Simulation summary

When a (111)-oriented L12 FePd3 surface (4.5 Å film) is calculated with LDA (VWN) (remark: doubtful: it includes the strain energy of another functional's geometry), the surface formation energy is 1.9 J/m2.

When a (11-20)-oriented FePt2Ni4 surface (R-3m, no. 166) (5.3 Å film) is calculated with DFT (PBE), the surface formation energy is 1.9 J/m2.

We ran MACE-MPA-0 (machine-learned potential) on a (100)-oriented FeSeS surface (Pmn21, no. 31) (3.5 Å film) and found that its surface formation energy is 0.8 J/m2.

When a (11-20)-oriented ThCd2 surface (P6/mmm, no. 191) (15.1 Å film) is calculated with r2SCAN meta-GGA, the surface formation energy is 1.1 J/m2.

When the (001) face of InCl (indium monochloride) (Cmcm, no. 63) (11.2 Å film) is calculated with DFT (PBE) (remark: doubtful: it includes the strain energy of another functional's geometry), the surface formation energy is 0.1 J/m2.

When a (100)-oriented rutile germanium oxide surface (P42/mnm, no. 136) (6.6 Å film) is calculated with PET-MAD-S 1.6 (machine-learned potential), the surface formation energy is 1.2 J/m2.

When a (110)-oriented ZrTi2N2O surface (I4mm, no. 107) (8.7 Å film) is calculated with DFT (PBEsol), the surface formation energy is 1.2 J/m2.

When the (10-10) surface of ScInN2 (R-3m) (3.8 Å film) is calculated with DFT (PBE), the surface formation energy is 1.5 J/m2.